Computed values

At the optB88-vdW level, CuAu-ordered Ga0.5Al0.5N shows an average volume per atom of 11 Å^3/atom.
According to DFT-PBEsol, Ba2SrIn2AsP3 in Cm has an average volume per atom of 28 Å^3/atom.
At the PET-OMat-S (machine-learned potential) level, RuCuAl2 in Cmme shows an E_form of -0.5 eV atom⁻¹.
According to DFT-r2SCAN, Mo2SiC in Imm2 has a lowest zone-center optical phonon frequency (negative if imaginary) of 161.2 cm-1.
At the MACE-MPA-0 (machine-learned potential) level, Sc2IrAg in P4/mmm shows an average volume per atom of 19 Å^3/atom.
At the HSE06+BSE level, KNaLi2Se2 in P4mm shows a median photon energy of the optical transitions of 5.039 eV.
According to DFT-r2SCAN, Zn4OTe3 in P-43m (-1.5% equibiaxial strain in (001)) has an average volume per atom of 23 Å^3/atom.
According to DFT-PBEsol, Ni4AuGa3 in P4/mmm has a room-temperature resistivity of 17 micro-ohm cm.
According to PET-OMat-S (machine-learned potential), AgAu3Br3I in Cm has a lowest zone-center optical phonon frequency (negative if imaginary) of 13.25 cm-1.
At the DFT-HSE06 level, ordered Na1.25Li0.75S in Pm shows a highest Γ-point phonon frequency of the simulation cell of 441.2 cm-1.
At the HSEsol level, InScCu2O2Te2 in P4mm shows an average volume per atom of 17 Å^3/atom.
At the DFT-PBEsol level, Ti2MoGa in P4/mmm shows a calculated band gap E_g of 0.0 eV.
According to MS1, Rb3ClIBr in Imm2 has an average volume per atom of 44 Å^3/atom.
According to TM, wurtzite GaN in P63mc (+2% biaxial strain in the (10-10) plane) has a total energy per atom referenced to zero strain of 9.840 meV per atom and an average of the two in-plane principal stresses (tension taken as positive) of 6.061 GPa.
At the DFT-PBEsol level, Cs2RbRhCl6 in Fm-3m shows a hole eff. mass (directional harmonic avg.) of 3.823 m_0, a polycrystalline shear modulus in the Voigt-Reuss-Hill approximation of 7.73 GPa, a Young's modulus E in the Hill approximation of 20.61 GPa, an elastic constant C11 of 50.40 GPa and an elastic constant C12 of 5.71 GPa.
At the DFT-r2SCAN level, Rb2PdF3Cl in Amm2 shows a crystal density of 3.911 g/cm^3, a mean NN distance of 2.270 Å, an a-axis lattice constant of 3.805 Å, a b lattice parameter of 9.940 Å, a lattice constant c of 8.302 Å and a mean Rb-site bond distance (CN = 6) of 2.886 Å.
According to HSEsol, Sr2CuAgF8 in Fmmm (remark: doubtful) has a hole eff. mass (directional harmonic avg.) of 2.269 m_0.
According to HSE06+D3(BJ), ordered In0.5Ga0.5Se in R3m has an E_form of -0.6 eV atom⁻¹.
According to DFT-r2SCAN, AgHgBiF6 in P3 has a bulk elastic modulus of 98 GPa.
As measured, KF (Fm-3m) has a = 5.36 Å (rock salt, X-ray diffraction) and a density of 2.48 g/cm³ (cubic, 298 K). According to DFT-HSE06, KF in Fm-3m has an a-axis lattice constant of 5.370 Å, a crystal density of 2.492 g/cm^3, a mean NN distance of 2.685 Å and a mean nearest-neighbour (NN) distance of potassium for a coordination number of 6 of 2.685 Å.
At the DFT-PBEsol level, ordered Sn0.6Si0.2Ge0.2 in R3m shows an average volume per atom of 29 Å^3/atom.
According to SOGGA11, Y2Hf2GeSi in P4mm has an average volume per atom of 24 Å^3/atom.
According to DFT-HSE06, Ba3La3AlGa2Si3 in C2 has an average volume per atom of 31 Å^3/atom.
At the DFT-r2SCAN level, Li3SbS4 in P-43m (+1% equibiaxial strain in (001)) shows a crystal density of 2.575 g/cm^3, a mean NN distance of 2.389 Å, a minimum first-shell coordination distance d_min of Sb of 2.356 Å, a distance from Sb to its farthest first-shell neighbor of 2.356 Å and a lattice strain Δd/d_0 of the (001) planes of -1.155 %.